First-principles data

## interstitial H in amorphous In-Ga-Zn oxide (In:Ga:Zn = 5:1:6), Fermi level at the conduction band minimum, against ½H2
HSE results
remark: a learned potential made the glass; the activation energy is too high, to judge by measurements
standard deviation over samples of the minimum E$_{form}$ plus long-range migration barrier, charge state +1: 0.09 eV

## an O vacancy in amorphous In-Ga-Zn oxide (In:Ga:Zn = 10:1:1), Fermi level at the conduction band minimum, against ½O2
r²SCAN results
remark: a learned potential made the glass; not checked against measurements
standard deviation over samples of the minimum E$_{form}$ plus long-range migration barrier, charge state +2: 0.24 eV